DFT results

crystal	symmetry	system	functional	result
VCoSi	F-43m	-	DFT (PBEsol)	wavenumber of the lowest-lying optical phonon at the Brillouin zone centre (negative if imaginary) 308.7 cm^-1; refractive index difference ne − no 0.000
NaLiSn₂F₆	#146	-	DFT (PBEsol)	wavenumber of the lowest-lying optical phonon at the Brillouin zone centre (negative if imaginary) 55.22 cm^-1; direction-averaged optical dielectric constant 2.871; static refractive index n(0) averaged over directions 1.694; refractive index difference ne − no -0.005
SrSbBiO6	P312	-1.5% uniaxial strain along [11-20]	r2SCAN meta-GGA	wavenumber of the lowest-lying optical phonon at the Brillouin zone centre (negative if imaginary) 109.1 cm^-1; direction-averaged optical dielectric constant 3.646; static refractive index n(0) averaged over directions 1.909
In₃Al₂P₃As₂	#44	(001) plane strained biaxially by +2%	PET-MAD-S 1.6 (machine-learned potential)	wavenumber of the lowest-lying optical phonon at the Brillouin zone centre (negative if imaginary) 50.26 cm^-1
ScRh₃	#194	-	AM05	wavenumber of the lowest-lying optical phonon at the Brillouin zone centre (negative if imaginary) 100.5 cm^-1
Pd10ZnAg	C2/m	-	DFT (PBEsol)	wavenumber of the lowest-lying optical phonon at the Brillouin zone centre (negative if imaginary) 95.23 cm^-1
CuBSSe	Cc	-	PBE0	wavenumber of the lowest-lying optical phonon at the Brillouin zone centre (negative if imaginary) 85.44 cm^-1
MgCd5Se4Te2	P3m1	-	PET-OMat-S (machine-learned potential)	wavenumber of the lowest-lying optical phonon at the Brillouin zone centre (negative if imaginary) 18.63 cm^-1
HfTiWN3	I4mm	-	MACE-MPA-0 (machine-learned potential)	wavenumber of the lowest-lying optical phonon at the Brillouin zone centre (negative if imaginary) 72.30 cm^-1
Y₂C₃N₆	#12	(001) plane strained biaxially by -4.5%	PET-OMAD-S (machine-learned potential)	wavenumber of the lowest-lying optical phonon at the Brillouin zone centre (negative if imaginary) 115.3 cm^-1
HfZrAl2	Amm2	-	DFT (PBEsol)	wavenumber of the lowest-lying optical phonon at the Brillouin zone centre (negative if imaginary) 109.0 cm^-1; e-ph coupling constant 0.474; electron MFP at room temperature 4.550 nm
ZnCd₄S₂Se₃	#44	-	PET-OMat-S (machine-learned potential)	wavenumber of the lowest-lying optical phonon at the Brillouin zone centre (negative if imaginary) 36.35 cm^-1